Computed values

Fr2PIBr4 (I4mm) by PET-MAD-S 1.6 (machine-learned potential) => compression modulus 13 GPa
LiAgAl2Se4 (I-4) by PET-MAD-S 1.6 (machine-learned potential) => compression modulus 46 GPa
BaFeSO6 (P312) by GGA-PBEsol (remark: doubtful: the gap is so narrow that the bands may be inverted) => CBM effective mass 5.14 m₀
CdSn2I6 (C2/m) by r2SCAN+rVV10 => CBM effective mass 0.39 m₀
stannite Cu2CdSnTe4, +0.8% [001] uniaxial strain by MACE-MPA-0 (machine-learned potential) => softest optical mode frequency at q = 0 (negative if unstable) 44.50 cm-1
Lu2AuZn (Pm), fixed Y2AuZn cell by r2SCAN meta-GGA => D(E) averaged from about 0.2 eV below to about 0.2 eV above EF 0.599 states/eV per atom, average Fermi velocity 4.067 10⁵ m/s, ħω_p (directional average) 3.777 eV, direction-averaged ρλ 16.83 10⁻¹⁶ Ω m²
Ba2SrAs2 (P-3m1), -0.75% biaxial strain in the (0001) plane by HSE06 hybrid DFT => relative change in the (0001) interplanar spacing 0.997 %
KBaP (F-43m) by PBEsol+D3(BJ) => average volume per atom 34.2 Å^3/atom
PbTi2SnO6 (R3m) by GGA-PBEsol => directionally averaged hole effective mass (harmonic mean) 0.588 m₀
Hf3GeC (Cmcm) by GGA-PBEsol => average volume per atom 16.4 Å^3/atom
VWRhPt (Pmmm) by HSE12 => D(E) averaged from about 0.2 eV below to about 0.2 eV above EF 0.338 states/eV per atom, average Fermi velocity 8.227 10⁵ m/s
HfV2N (P4/nmm), fixed HfTa2N cell by r2SCAN meta-GGA (remark: doubtful: two programs disagree under PBEsol) => mean nearest-neighbor separation 2.397 Å
Ag2AsPN4 (I-4) by vdW-DF3-opt1 => CBM effective mass 0.29 m₀
KNa2P (Pmmn) by HSE06 hybrid DFT => theoretical band gap 0.86 eV
Au2Ag3 (I4/mmm), under 3 GPa by r2SCAN meta-GGA => D(E) averaged from about 0.2 eV below to about 0.2 eV above EF 0.250 states/eV per atom
Al4Te3SeAt4 (P1), under 2 GPa by rVV10 => softest optical mode frequency at q = 0 (negative if unstable) 28.61 cm-1